Compound  Symmetry  Theory  Result
SrMgNiH4  P213  DFT-r2SCAN  highest longitudinal piezoelectric constant e 0.22 C/m2; maximum longitudinal piezoelectric strain coefficient 3.1 pC/N; largest shear piezoelectric modulus d 5.3 pC/N; absolute hydrostatic piezoelectric constant d_h 0.0 pC/N; maximum longitudinal piezoelectric voltage coefficient 19.7 mV m/N; highest thickness coupling coefficient k_t² 0.3 %
Na6P4Pb3S16  R3m  DFT-r2SCAN  highest longitudinal piezoelectric constant e 0.42 C/m2; maximum longitudinal piezoelectric strain coefficient 9.3 pC/N; largest shear piezoelectric modulus d 15.6 pC/N; absolute hydrostatic piezoelectric constant d_h 15.4 pC/N; maximum longitudinal piezoelectric voltage coefficient 75.0 mV m/N; highest thickness coupling coefficient k_t² 4.3 %
MgCoFe4O8  R3m  r²SCAN+U and HSE06  highest longitudinal piezoelectric constant e 0.20 C/m2; maximum longitudinal piezoelectric strain coefficient 0.9 pC/N; largest shear piezoelectric modulus d 1.8 pC/N; absolute hydrostatic piezoelectric constant d_h 0.4 pC/N; maximum longitudinal piezoelectric voltage coefficient 8.4 mV m/N; highest thickness coupling coefficient k_t² 0.1 %
ramanite-(Rb) (RbB5O6(OH)4·2H2O)  -  r²SCAN+rVV10 and r²SCAN  highest longitudinal piezoelectric constant e 0.10 C/m2; maximum longitudinal piezoelectric strain coefficient 9.9 pC/N; largest shear piezoelectric modulus d 15.6 pC/N; maximum longitudinal piezoelectric voltage coefficient 281 mV m/N; peak electromechanical coupling k² of the shear thickness mode 3.1 %; highest e_31,f under substrate clamping 0.16 C/m2